Relaxed structures from a DFT study of Ru at the Σ7 (111) twist grain boundary in fcc Cu

They can include metastable forms and reference structures, such as a clean host or a free molecule. Learned potentials proposed many of the starting structures, and made any amorphous part.

A periodic cell (Cu272Ru), relaxed in r2SCAN with the first 42 atoms held:
273
Lattice="10.0342 5.7932 0 -10.0342 5.7932 0 0.9193 1.8469 27.0566" pbc="T T T"
Cu -2.649 2.04 0.041
Cu -4.966 2.892 0.038
Cu 1.723 2.892 0.038
Cu -0.711 3.716 0.015
Cu 5.978 3.716 0.015
Cu -7.898 6.226 0.034
Cu -1.209 6.226 0.034
Cu 5.481 6.226 0.034
Cu -5.994 7.833 0.041
Cu 0.696 7.833 0.041
Cu -1.621 8.685 0.038
Cu 2.634 9.509 0.015
Cu -0.296 1.278 0.087
Cu -3.052 4.601 0.088
Cu 3.637 4.601 0.088
Cu -5.489 5.315 0.107
Cu 1.201 5.315 0.107
Cu 7.89 5.315 0.107
Cu -3.64 7.071 0.087
Cu 3.049 7.071 0.087
Cu 0.293 10.394 0.088
Cu 1.228 2.668 24.914
Cu -2.705 5.989 24.91
Cu 3.984 5.988 24.91
Cu -4.551 7.746 24.891
Cu 2.138 7.746 24.891
Cu 8.828 7.746 24.891
Cu -2.117 8.461 24.914
Cu 4.572 8.461 24.914
Cu 0.64 11.782 24.91
Cu 3.565 3.552 24.982
Cu -0.69 4.374 24.962
Cu -5.063 5.232 24.956
Cu 1.626 5.232 24.956
Cu -6.964 6.836 24.963
Cu -0.274 6.836 24.963
Cu 6.415 6.836 24.963
Cu 0.22 9.345 24.982
Cu 6.91 9.345 24.982
Cu -4.034 10.167 24.962
Cu 2.655 10.167 24.962
Cu -1.718 11.024 24.956
Cu 2.634 1.788 2.12
Cu 0.252 2.632 2.11
Cu -2.137 3.437 2.107
Cu 4.553 3.436 2.108
Cu -4.52 4.267 2.134
Cu 2.17 4.266 2.134
Cu -6.939 5.099 2.114
Cu -0.248 5.098 2.115
Cu 6.441 5.098 2.115
Cu -9.314 5.943 2.129
Cu -2.625 5.944 2.129
Cu 4.066 5.943 2.131
Cu -5.02 6.751 2.132
Cu 1.67 6.751 2.132
Cu 8.358 6.752 2.132
Cu -0.711 7.581 2.119
Cu 5.979 7.581 2.119
Cu -3.093 8.426 2.11
Cu 3.596 8.426 2.11
Cu 1.208 9.229 2.107
Cu -1.176 10.06 2.134
Cu 1.202 1.517 4.181
Cu -1.187 2.342 4.178
Cu -3.572 3.165 4.183
Cu 3.118 3.165 4.185
Cu -5.966 3.999 4.181
Cu 0.724 3.996 4.181
Cu -1.667 4.823 4.178
Cu 5.022 4.821 4.18
Cu -4.054 5.652 4.189
Cu 2.636 5.651 4.189
Cu 9.323 5.651 4.187
Cu -6.447 6.476 4.183
Cu 0.243 6.476 4.183
Cu 6.933 6.476 4.185
Cu -2.144 7.311 4.183
Cu 4.546 7.312 4.181
Cu -4.529 8.134 4.179
Cu 2.16 8.134 4.179
Cu -0.227 8.958 4.182
Cu -2.621 9.791 4.182
Cu 1.675 10.615 4.178
Cu -0.235 1.238 6.239
Cu -2.623 2.063 6.247
Cu 1.679 2.887 6.245
Cu -0.712 3.721 6.242
Cu -3.099 4.546 6.241
Cu 3.59 4.545 6.248
Cu -5.488 5.374 6.246
Cu 1.202 5.37 6.243
Cu 7.89 5.373 6.249
Cu -7.879 6.2 6.24
Cu -1.188 6.202 6.244
Cu 5.5 6.201 6.243
Cu -3.578 7.031 6.247
Cu 3.112 7.029 6.243
Cu -5.964 7.854 6.247
Cu 0.724 7.855 6.245
Cu -1.666 8.684 6.245
Cu 5.023 8.684 6.243
Cu -4.056 9.512 6.244
Cu 2.633 9.512 6.242
Cu 0.243 10.337 6.243
Cu 0.238 2.618 8.301
Cu -2.148 3.443 8.308
Cu 4.543 3.439 8.312
Cu -4.531 4.264 8.303
Cu 2.156 4.258 8.306
Cu -6.919 5.099 8.302
Cu -0.229 5.099 8.305
Cu 6.458 5.098 8.307
Cu -2.622 5.925 8.301
Cu 4.065 5.924 8.304
Cu 1.68 6.749 8.306
Cu -5.008 6.75 8.315
Cu 8.368 6.754 8.308
Cu -7.399 7.572 8.31
Cu -0.709 7.578 8.311
Cu 5.977 7.578 8.309
Cu -3.104 8.411 8.308
Cu 3.585 8.409 8.301
Cu 1.195 9.234 8.307
Cu -1.188 10.057 8.311
Cu 0.719 11.719 8.296
Cu 1.183 1.521 10.349
Cu -1.198 2.349 10.377
Cu 3.106 3.141 10.382
Cu -3.577 3.155 10.38
Cu 0.722 3.994 10.369
Cu -1.652 4.827 10.357
Cu 5.032 4.824 10.361
Cu -4.045 5.635 10.363
Cu 2.637 5.619 10.355
Cu -6.426 6.47 10.382
Cu 0.263 6.476 10.378
Cu 6.946 6.48 10.377
Cu -2.15 7.311 10.357
Cu 4.536 7.311 10.357
Cu -4.54 8.139 10.383
Cu 2.148 8.129 10.371
Cu -0.238 8.944 10.385
Cu -2.623 9.787 10.375
Cu 4.079 9.79 10.36
Cu 1.679 10.623 10.351
Cu -0.718 11.432 10.357
Cu -3.023 4.512 12.413
Cu 3.651 4.494 12.409
Cu -7.884 6.286 12.381
Cu -1.185 6.259 12.391
Cu 5.499 6.255 12.389
Cu 3.069 6.948 12.39
Cu -3.609 6.989 12.4
Cu 9.749 6.99 12.398
Cu 0.268 10.326 12.408
Cu 1.635 2.9 12.453
Cu -0.684 3.739 12.453
Cu 1.217 5.346 12.463
Cu -5.434 5.356 12.476
Cu 7.897 5.353 12.461
Cu -5.96 7.852 12.483
Cu 0.709 7.854 12.494
Cu 7.414 7.857 12.481
Cu -1.71 8.69 12.46
Cu 5.015 8.681 12.46
Cu -4.033 9.534 12.456
Ru 2.653 9.533 12.492
Cu 0.274 1.621 14.646
Cu 2.629 2.376 14.595
Cu -1.735 3.239 14.59
Cu 0.693 4.062 14.571
Cu -3.651 4.946 14.648
Cu 3.027 4.951 14.636
Cu -5.503 6.576 14.603
Cu 1.173 6.562 14.602
Cu 7.878 6.572 14.593
Cu 3.603 7.446 14.628
Cu -0.733 8.162 14.609
Cu 5.984 8.171 14.609
Cu -5.09 9.038 14.591
Cu -2.658 9.86 14.573
Cu 4.067 9.861 14.612
Cu 2.121 11.423 14.643
Cu -1.232 5.659 14.663
Cu 5.454 5.668 14.664
Cu -3.085 7.421 14.652
Cu 1.57 9.009 14.656
Cu -0.32 10.732 14.65
Cu -0.27 2.982 16.669
Cu 2.118 3.789 16.664
Cu -2.186 4.615 16.697
Cu 4.497 4.621 16.692
Cu 0.227 5.448 16.677
Cu -6.462 5.455 16.685
Cu 6.915 5.452 16.675
Cu -4.087 6.293 16.692
Cu 2.605 6.298 16.685
Cu 9.294 6.294 16.689
Cu -8.375 7.096 16.681
Cu -1.696 7.099 16.699
Cu 4.994 7.107 16.689
Cu -6 7.936 16.678
Cu 0.679 7.925 16.706
Cu 7.381 7.933 16.682
Cu -3.619 8.781 16.674
Cu 3.073 8.779 16.684
Cu -1.228 9.579 16.671
Cu 5.47 9.585 16.685
Cu 1.152 10.414 16.707
Cu 1.17 2.7 18.737
Cu 3.555 3.525 18.745
Cu -0.738 4.355 18.746
Cu 5.949 4.36 18.744
Cu 1.654 5.183 18.743
Cu -6.95 6.839 18.749
Cu 6.428 6.836 18.747
Cu -4.564 7.671 18.746
Cu 8.817 7.67 18.743
Cu -2.176 8.495 18.744
Cu 4.514 8.494 18.747
Cu -1.692 10.976 18.743
Cu -3.13 3.523 18.757
Cu -5.037 5.184 18.752
Cu -2.654 6.007 18.754
Cu 4.038 6.01 18.752
Cu -0.265 6.831 18.76
Cu 2.127 7.669 18.75
Cu 0.209 9.318 18.758
Cu 2.605 10.151 18.752
Cu 0.694 11.806 18.753
Cu -1.695 3.253 20.814
Cu 0.698 4.087 20.807
Cu -3.606 4.91 20.819
Cu 3.085 4.91 20.814
Cu -1.221 5.732 20.817
Cu 5.472 5.736 20.813
Cu -5.523 6.57 20.811
Cu 1.169 6.569 20.812
Cu 7.858 6.57 20.809
Cu -3.13 7.395 20.806
Cu 3.56 7.395 20.807
Cu 10.249 7.397 20.805
Cu -7.434 8.225 20.813
Cu -0.746 8.222 20.818
Cu 5.945 8.222 20.816
Cu -5.042 9.049 20.81
Cu 1.647 9.048 20.816
Cu -2.649 9.882 20.808
Cu 4.042 9.882 20.812
Cu -0.261 10.706 20.817
Cu 2.126 11.529 20.814
Cu -0.246 2.994 22.863
Cu 2.135 3.825 22.889
Cu -2.165 4.626 22.889
Cu 4.525 4.628 22.886
Cu 0.216 5.472 22.876
Cu 6.906 5.473 22.878
Cu -4.093 6.302 22.864
Cu 2.598 6.301 22.864
Cu -8.386 7.112 22.867
Cu -1.697 7.11 22.871
Cu 4.993 7.111 22.869
Cu -6.01 7.956 22.881
Cu 0.679 7.954 22.884
Cu 7.369 7.955 22.882
Cu -3.592 8.788 22.862
Cu 3.098 8.787 22.863
Cu -1.211 9.617 22.887
Cu 5.479 9.617 22.89
Cu 1.18 10.421 22.888
Cu 3.561 11.266 22.879
Cu -0.747 12.096 22.864

A periodic cell (Cu272Ru), relaxed in r2SCAN with the first 42 atoms held:
273
Lattice="10.0342 5.7932 0 -10.0342 5.7932 0 0.9193 1.8469 27.0566" pbc="T T T"
Cu -2.649 2.04 0.041
Cu -4.966 2.892 0.038
Cu 1.723 2.892 0.038
Cu -0.711 3.716 0.015
Cu 5.978 3.716 0.015
Cu -7.898 6.226 0.034
Cu -1.209 6.226 0.034
Cu 5.481 6.226 0.034
Cu -5.994 7.833 0.041
Cu 0.696 7.833 0.041
Cu -1.621 8.685 0.038
Cu 2.634 9.509 0.015
Cu -0.296 1.278 0.087
Cu -3.052 4.601 0.088
Cu 3.637 4.601 0.088
Cu -5.489 5.315 0.107
Cu 1.201 5.315 0.107
Cu 7.89 5.315 0.107
Cu -3.64 7.071 0.087
Cu 3.049 7.071 0.087
Cu 0.293 10.394 0.088
Cu 1.228 2.668 24.914
Cu -2.705 5.989 24.91
Cu 3.984 5.988 24.91
Cu -4.551 7.746 24.891
Cu 2.138 7.746 24.891
Cu 8.828 7.746 24.891
Cu -2.117 8.461 24.914
Cu 4.572 8.461 24.914
Cu 0.64 11.782 24.91
Cu 3.565 3.552 24.982
Cu -0.69 4.374 24.962
Cu -5.063 5.232 24.956
Cu 1.626 5.232 24.956
Cu -6.964 6.836 24.963
Cu -0.274 6.836 24.963
Cu 6.415 6.836 24.963
Cu 0.22 9.345 24.982
Cu 6.91 9.345 24.982
Cu -4.034 10.167 24.962
Cu 2.655 10.167 24.962
Cu -1.718 11.024 24.956
Cu 2.633 1.784 2.119
Cu 0.25 2.629 2.111
Cu -2.139 3.432 2.108
Cu 4.551 3.433 2.108
Cu -4.521 4.262 2.134
Cu 2.168 4.262 2.133
Cu -6.941 5.094 2.114
Cu -0.25 5.095 2.114
Cu 6.439 5.094 2.115
Cu -9.316 5.94 2.129
Cu -2.626 5.94 2.13
Cu 4.064 5.94 2.13
Cu -5.022 6.747 2.131
Cu 1.668 6.748 2.133
Cu 8.357 6.748 2.132
Cu -0.712 7.577 2.118
Cu 5.978 7.577 2.12
Cu -3.094 8.423 2.111
Cu 3.595 8.422 2.111
Cu 1.206 9.226 2.108
Cu -1.177 10.056 2.135
Cu 1.198 1.511 4.182
Cu -1.189 2.334 4.18
Cu -3.574 3.157 4.185
Cu 3.114 3.157 4.183
Cu -5.97 3.991 4.179
Cu 0.719 3.991 4.182
Cu -1.672 4.815 4.179
Cu 5.018 4.814 4.18
Cu -4.057 5.643 4.188
Cu 2.631 5.643 4.188
Cu 9.322 5.645 4.189
Cu -6.45 6.468 4.182
Cu 0.239 6.47 4.182
Cu 6.93 6.468 4.185
Cu -2.146 7.304 4.184
Cu 4.543 7.303 4.181
Cu -4.533 8.126 4.178
Cu 2.156 8.127 4.181
Cu -0.231 8.951 4.184
Cu -2.624 9.785 4.183
Cu 1.672 10.607 4.179
Cu -0.237 1.227 6.246
Cu 1.672 2.881 6.244
Cu -0.717 3.709 6.245
Cu -3.104 4.534 6.245
Cu 3.584 4.533 6.243
Cu -5.493 5.362 6.245
Cu 1.193 5.365 6.246
Cu 7.887 5.363 6.25
Cu -7.884 6.19 6.241
Cu -1.194 6.191 6.244
Cu 5.495 6.19 6.244
Cu -3.581 7.02 6.244
Cu 3.107 7.016 6.243
Cu -5.971 7.844 6.243
Cu 0.718 7.845 6.248
Cu 7.41 7.844 6.249
Cu -1.67 8.674 6.247
Cu 5.018 8.673 6.243
Cu -4.06 9.501 6.242
Cu 2.628 9.502 6.242
Cu 0.238 10.327 6.247
Cu 0.233 2.602 8.309
Cu -2.155 3.426 8.313
Cu 4.535 3.426 8.303
Cu -4.539 4.248 8.302
Cu 2.145 4.253 8.302
Cu -6.928 5.084 8.303
Cu -0.24 5.085 8.309
Cu 6.454 5.083 8.307
Cu -2.628 5.911 8.301
Cu 4.059 5.906 8.301
Cu -5.015 6.738 8.305
Cu 1.671 6.739 8.312
Cu 8.366 6.738 8.313
Cu -7.409 7.562 8.304
Cu -0.719 7.563 8.313
Cu 5.972 7.562 8.309
Cu -3.109 8.396 8.306
Cu 3.577 8.39 8.299
Cu 1.19 9.22 8.312
Cu -1.195 10.042 8.314
Cu 0.715 11.702 8.302
Cu 1.185 1.495 10.362
Cu -1.201 2.326 10.384
Cu -3.594 3.131 10.382
Cu 3.094 3.141 10.364
Cu 0.713 3.978 10.372
Cu -1.666 4.806 10.361
Cu 5.024 4.803 10.357
Cu -4.057 5.614 10.352
Cu 2.624 5.617 10.361
Cu -6.438 6.46 10.364
Cu 0.248 6.46 10.38
Cu 6.945 6.458 10.376
Cu -2.172 7.291 10.367
Cu 4.524 7.284 10.355
Cu -4.545 8.123 10.371
Cu 2.14 8.119 10.382
Cu -0.247 8.926 10.385
Cu -2.627 9.769 10.376
Cu 4.059 9.758 10.352
Cu 1.682 10.602 10.364
Cu -0.713 11.407 10.364
Cu 1.612 2.877 12.449
Cu -3.054 4.481 12.402
Cu 3.634 4.496 12.402
Cu -5.484 5.298 12.405
Cu -7.863 6.242 12.404
Cu -1.209 6.243 12.39
Cu 5.494 6.231 12.385
Cu -3.66 6.953 12.422
Cu 3.053 6.953 12.41
Cu 9.75 6.952 12.407
Cu -5.992 7.868 12.435
Cu 4.965 8.646 12.45
Cu -4.038 9.517 12.443
Cu 2.648 9.5 12.444
Cu 0.302 10.281 12.414
Cu -0.699 3.726 12.454
Cu 1.204 5.337 12.463
Cu 7.904 5.33 12.461
Cu 0.71 7.842 12.48
Cu 7.404 7.838 12.479
Cu -1.723 8.664 12.46
Cu 0.273 1.638 14.645
Cu 2.618 2.424 14.594
Cu -1.724 3.245 14.594
Cu 0.698 4.078 14.572
Cu -3.606 4.939 14.644
Cu 3.037 4.974 14.636
Ru -5.497 6.579 14.561
Cu 1.193 6.586 14.593
Cu 7.882 6.582 14.59
Cu 3.621 7.436 14.644
Cu -0.701 8.196 14.603
Cu 5.986 8.196 14.597
Cu 1.61 9.044 14.59
Cu -5.09 9.081 14.578
Cu -2.657 9.87 14.569
Cu 4.044 9.86 14.557
Cu -0.32 10.746 14.641
Cu -1.201 5.678 14.671
Cu 5.473 5.697 14.669
Cu -3.043 7.434 14.651
Cu 2.093 11.461 14.682
Cu -0.259 2.996 16.673
Cu 2.128 3.809 16.67
Cu -2.171 4.626 16.701
Cu 4.509 4.638 16.694
Cu -6.464 5.457 16.689
Cu 0.242 5.463 16.682
Cu 6.926 5.462 16.676
Cu -4.067 6.301 16.701
Cu 2.614 6.311 16.69
Cu 9.303 6.306 16.687
Cu -8.372 7.12 16.695
Cu -1.675 7.114 16.701
Cu 5.008 7.123 16.694
Cu 0.699 7.944 16.683
Cu 7.389 7.944 16.679
Cu -5.994 7.956 16.693
Cu -3.615 8.788 16.665
Cu 3.078 8.792 16.669
Cu -1.228 9.59 16.669
Cu 5.47 9.596 16.664
Cu 1.15 10.417 16.703
Cu 1.176 2.711 18.742
Cu -3.129 3.535 18.746
Cu -0.731 4.366 18.749
Cu 5.955 4.365 18.742
Cu -5.031 5.191 18.749
Cu 1.662 5.193 18.746
Cu 6.436 6.845 18.747
Cu -4.557 7.68 18.749
Cu 2.133 7.681 18.746
Cu 8.822 7.679 18.744
Cu -2.175 8.503 18.74
Cu 4.519 8.507 18.74
Cu -1.686 10.985 18.744
Cu 3.562 3.537 18.754
Cu -2.642 6.019 18.759
Cu 4.046 6.021 18.752
Cu -6.946 6.844 18.754
Cu -0.253 6.844 18.754
Cu 0.212 9.324 18.753
Cu 2.609 10.156 18.752
Cu 0.7 11.812 18.751
Cu -1.694 3.261 20.81
Cu 0.703 4.094 20.808
Cu -3.601 4.916 20.818
Cu 3.089 4.919 20.82
Cu -1.213 5.74 20.819
Cu 5.476 5.741 20.811
Cu -5.518 6.576 20.812
Cu 1.173 6.576 20.81
Cu 7.862 6.576 20.808
Cu -3.126 7.401 20.808
Cu 3.564 7.403 20.804
Cu 10.253 7.402 20.805
Cu -7.43 8.23 20.816
Cu -0.744 8.228 20.815
Cu 5.949 8.229 20.814
Cu -5.037 9.055 20.814
Cu 1.649 9.053 20.817
Cu -2.643 9.888 20.809
Cu 4.046 9.887 20.811
Cu -0.256 10.711 20.815
Cu 2.129 11.534 20.816
Cu -0.246 2.998 22.861
Cu 2.137 3.827 22.889
Cu -2.163 4.63 22.887
Cu 4.528 4.631 22.887
Cu 0.22 5.475 22.878
Cu 6.908 5.476 22.877
Cu -4.09 6.306 22.864
Cu 2.6 6.308 22.865
Cu -8.385 7.114 22.869
Cu -1.696 7.114 22.87
Cu 4.995 7.113 22.867
Cu -6.008 7.959 22.882
Cu 0.679 7.957 22.883
Cu 7.372 7.958 22.881
Cu -3.59 8.791 22.863
Cu 3.1 8.791 22.863
Cu -1.207 9.621 22.888
Cu 5.482 9.62 22.89
Cu 1.181 10.423 22.887
Cu 3.563 11.269 22.878
Cu -0.746 12.099 22.863

A periodic cell (Cu272Ru), relaxed in r2SCAN with the first 42 atoms held:
273
Lattice="10.0342 5.7932 0 -10.0342 5.7932 0 0.9193 1.8469 27.0566" pbc="T T T"
Cu -2.649 2.04 0.041
Cu -4.966 2.892 0.038
Cu 1.723 2.892 0.038
Cu -0.711 3.716 0.015
Cu 5.978 3.716 0.015
Cu -7.898 6.226 0.034
Cu -1.209 6.226 0.034
Cu 5.481 6.226 0.034
Cu -5.994 7.833 0.041
Cu 0.696 7.833 0.041
Cu -1.621 8.685 0.038
Cu 2.634 9.509 0.015
Cu -0.296 1.278 0.087
Cu -3.052 4.601 0.088
Cu 3.637 4.601 0.088
Cu -5.489 5.315 0.107
Cu 1.201 5.315 0.107
Cu 7.89 5.315 0.107
Cu -3.64 7.071 0.087
Cu 3.049 7.071 0.087
Cu 0.293 10.394 0.088
Cu 1.228 2.668 24.914
Cu -2.705 5.989 24.91
Cu 3.984 5.988 24.91
Cu -4.551 7.746 24.891
Cu 2.138 7.746 24.891
Cu 8.828 7.746 24.891
Cu -2.117 8.461 24.914
Cu 4.572 8.461 24.914
Cu 0.64 11.782 24.91
Cu 3.565 3.552 24.982
Cu -0.69 4.374 24.962
Cu -5.063 5.232 24.956
Cu 1.626 5.232 24.956
Cu -6.964 6.836 24.963
Cu -0.274 6.836 24.963
Cu 6.415 6.836 24.963
Cu 0.22 9.345 24.982
Cu 6.91 9.345 24.982
Cu -4.034 10.167 24.962
Cu 2.655 10.167 24.962
Cu -1.718 11.024 24.956
Cu 2.632 1.788 2.119
Cu 0.25 2.633 2.112
Cu -2.139 3.437 2.108
Cu 4.55 3.436 2.108
Cu -4.522 4.267 2.134
Cu 2.167 4.266 2.134
Cu -6.94 5.099 2.114
Cu -0.25 5.098 2.115
Cu 6.439 5.099 2.115
Cu -9.316 5.944 2.13
Cu -2.627 5.943 2.13
Cu 4.063 5.944 2.13
Cu -5.022 6.752 2.132
Cu 1.667 6.752 2.133
Cu 8.357 6.752 2.133
Cu -0.713 7.581 2.118
Cu 5.977 7.581 2.119
Cu -3.095 8.426 2.111
Cu 3.595 8.427 2.109
Cu 1.206 9.229 2.108
Cu -1.177 10.061 2.134
Cu 1.198 1.518 4.183
Cu -1.189 2.342 4.181
Cu -3.575 3.166 4.183
Cu 3.113 3.165 4.184
Cu -5.97 4 4.182
Cu 0.72 3.998 4.184
Cu -1.672 4.822 4.18
Cu 5.016 4.823 4.178
Cu -4.058 5.652 4.19
Cu 2.631 5.652 4.189
Cu 9.321 5.654 4.19
Cu -6.45 6.477 4.183
Cu 0.238 6.477 4.183
Cu 6.928 6.478 4.185
Cu -2.147 7.312 4.181
Cu 4.542 7.314 4.18
Cu -4.534 8.135 4.181
Cu 2.156 8.135 4.179
Cu -0.232 8.959 4.182
Cu -2.626 9.793 4.18
Cu 1.672 10.616 4.178
Cu -0.238 1.24 6.248
Cu 1.673 2.891 6.249
Cu -0.717 3.72 6.246
Cu -3.105 4.545 6.246
Cu 3.583 4.546 6.246
Cu -5.494 5.375 6.249
Cu 1.194 5.375 6.247
Cu 7.885 5.376 6.246
Cu -7.884 6.202 6.242
Cu -1.195 6.202 6.243
Cu 5.491 6.206 6.239
Cu -3.583 7.031 6.243
Cu 3.106 7.033 6.243
Cu -5.972 7.856 6.248
Cu 0.718 7.857 6.244
Cu 7.408 7.857 6.249
Cu -1.672 8.686 6.241
Cu 5.019 8.687 6.245
Cu -4.064 9.516 6.24
Cu 2.627 9.515 6.243
Cu 0.239 10.34 6.244
Cu 0.232 2.618 8.313
Cu -2.153 3.443 8.316
Cu 4.533 3.443 8.31
Cu -4.54 4.267 8.31
Cu 2.146 4.265 8.31
Cu -6.929 5.1 8.309
Cu -0.239 5.099 8.307
Cu 6.445 5.106 8.296
Cu -2.631 5.923 8.301
Cu 4.056 5.929 8.302
Cu -5.016 6.755 8.312
Cu 1.672 6.755 8.305
Cu 8.363 6.754 8.313
Cu -7.408 7.576 8.311
Cu -0.719 7.578 8.303
Cu 5.972 7.581 8.31
Cu -3.115 8.411 8.297
Cu 3.58 8.413 8.302
Cu 1.19 9.237 8.307
Cu -1.197 10.06 8.303
Cu 0.715 11.719 8.302
Cu -2.168 7.307 10.344
Cu -2.644 9.799 10.345
Cu 1.179 1.514 10.361
Cu -1.203 2.346 10.388
Cu 3.095 3.149 10.381
Cu -3.59 3.154 10.385
Cu 0.712 3.994 10.378
Cu -1.663 4.832 10.371
Cu 5.018 4.831 10.356
Cu -4.061 5.633 10.364
Cu 2.625 5.634 10.36
Cu -6.438 6.477 10.378
Cu 0.252 6.474 10.37
Cu 6.941 6.481 10.376
Cu 4.528 7.314 10.357
Cu -4.55 8.143 10.381
Cu 2.147 8.138 10.37
Cu -0.247 8.944 10.368
Cu 4.06 9.789 10.371
Cu 1.673 10.616 10.365
Cu -0.715 11.423 10.366
Cu -3.042 4.514 12.412
Cu 3.633 4.509 12.406
Cu -7.892 6.258 12.388
Cu -1.193 6.293 12.408
Cu 5.489 6.268 12.391
Cu -3.637 6.985 12.396
Cu 3.064 6.979 12.399
Cu 9.745 6.971 12.41
Cu 0.74 7.857 12.445
Cu -1.754 8.711 12.388
Cu 2.659 9.542 12.445
Cu -4.058 9.552 12.445
Cu 0.286 10.275 12.429
Cu 1.62 2.889 12.459
Cu -0.696 3.749 12.459
Cu 1.213 5.347 12.454
Cu -5.474 5.352 12.461
Cu 7.89 5.361 12.452
Cu -5.981 7.859 12.48
Cu 7.405 7.863 12.481
Cu 4.975 8.69 12.459
Cu 0.278 1.641 14.647
Cu 2.635 2.383 14.598
Cu -1.733 3.234 14.595
Cu 0.705 4.073 14.57
Cu -3.658 4.933 14.647
Cu 3.05 4.933 14.647
Cu -5.509 6.569 14.593
Cu 1.228 6.567 14.582
Cu 7.879 6.575 14.592
Cu -3.105 7.395 14.649
Cu 3.64 7.414 14.644
Ru -0.711 8.182 14.559
Cu 5.985 8.178 14.6
Cu -5.079 9.03 14.589
Cu 1.652 9.037 14.591
Cu -2.657 9.863 14.556
Cu 4.049 9.86 14.571
Cu -1.226 5.641 14.67
Cu 5.472 5.663 14.661
Cu -0.304 10.768 14.656
Cu 2.122 11.46 14.662
Cu -0.262 2.995 16.671
Cu 2.127 3.788 16.669
Cu -2.185 4.614 16.702
Cu 4.515 4.617 16.695
Cu -6.457 5.448 16.676
Cu 0.24 5.457 16.671
Cu 6.929 5.452 16.674
Cu -4.085 6.288 16.696
Cu 2.621 6.292 16.689
Cu 9.305 6.307 16.696
Cu -8.371 7.103 16.692
Cu -1.688 7.098 16.701
Cu 5.015 7.101 16.696
Cu -5.99 7.934 16.679
Cu 0.713 7.933 16.696
Cu 7.39 7.934 16.683
Cu -3.607 8.778 16.667
Cu 3.089 8.774 16.674
Cu -1.218 9.592 16.679
Cu 5.47 9.579 16.675
Cu 1.167 10.409 16.695
Cu 1.176 2.702 18.741
Cu 3.563 3.524 18.748
Cu -0.731 4.361 18.744
Cu 5.96 4.355 18.743
Cu -5.032 5.181 18.747
Cu 1.66 5.185 18.742
Cu -6.943 6.836 18.748
Cu -4.555 7.67 18.742
Cu 8.824 7.674 18.747
Cu -2.17 8.494 18.745
Cu 4.521 8.492 18.745
Cu 2.612 10.149 18.745
Cu -1.685 10.978 18.748
Cu -3.127 3.523 18.754
Cu -2.646 6.008 18.758
Cu 4.046 6.009 18.752
Cu -0.254 6.836 18.752
Cu 6.439 6.835 18.75
Cu 2.137 7.67 18.752
Cu 0.218 9.319 18.755
Cu 0.7 11.802 18.751
Cu -1.691 3.257 20.812
Cu 0.703 4.088 20.809
Cu -3.602 4.909 20.821
Cu 3.089 4.911 20.814
Cu -1.214 5.735 20.815
Cu 5.477 5.734 20.811
Cu -5.516 6.57 20.808
Cu 1.173 6.569 20.811
Cu 7.864 6.571 20.813
Cu -3.126 7.395 20.808
Cu 3.566 7.393 20.811
Cu 10.255 7.394 20.804
Cu -7.429 8.223 20.813
Cu -0.74 8.223 20.816
Cu 5.95 8.222 20.815
Cu -5.037 9.048 20.811
Cu 1.653 9.048 20.815
Cu -2.643 9.881 20.81
Cu 4.046 9.88 20.809
Cu -0.255 10.705 20.818
Cu 2.132 11.528 20.814
Cu -0.244 2.993 22.861
Cu 2.138 3.824 22.888
Cu -2.162 4.628 22.888
Cu 4.527 4.628 22.885
Cu 0.219 5.472 22.878
Cu 6.908 5.473 22.877
Cu -4.09 6.302 22.865
Cu 2.599 6.302 22.864
Cu -8.383 7.112 22.868
Cu -1.695 7.111 22.869
Cu 4.996 7.11 22.87
Cu -6.008 7.955 22.881
Cu 0.682 7.955 22.882
Cu 7.372 7.957 22.882
Cu -3.59 8.788 22.863
Cu 3.099 8.787 22.863
Cu -1.207 9.618 22.889
Cu 5.48 9.616 22.89
Cu 1.182 10.421 22.887
Cu 3.565 11.266 22.876
Cu -0.744 12.096 22.865
